r²SCAN+rVV10 gives the etch step (*Si)2SiCl2 + HCl(g) → (*Si)SiCl3 + *SiH (HCl breaking the Si-Si back bond; once the site has reacted with 1 HCl) on Si(111) covered by 1 ML Cl (one per top Si atom) (1.15 nm² cell) (remark: includes the strain of a crowded layer) a length of the new Si-Cl bond in the product of 2.03 Å and a length of the new Si-H bond in the product of 1.48 Å.
r²SCAN+rVV10 gives the etch step (*Ge)(*GeH)(*Si)SiH + HCl(g) → (*Ge)(*GeH)SiHCl + *SiH (HCl breaking the Si-Si back bond) on H-terminated Si0.5Ge0.5(100)-(2×1) with one H per dimer atom (at the Si that starts bonded to H at 1.49, Si at 2.36, Ge at 2.40 and Ge at 2.45 Å, whose 2.36 Å bond breaks, 1.22 nm² cell) (remark: one random arrangement of the alloy) a length of the new Si-Cl bond in the product of 2.07 Å and a length of the new Si-H bond in the product of 1.49 Å.